Compound; Symmetry; System; Functional; Result
Mg2LuSbO6; R3, No. 146; on the lattice of Mg2ScSbO6; DFT-r2SCAN; electron effective mass 0.44 m_e
Hf5Zn; P4/mmm, No. 123; -; MACE-MPA-0 (machine-learned potential); lowest optical phonon at the zone centre (negative if imaginary) 55.39 cm⁻¹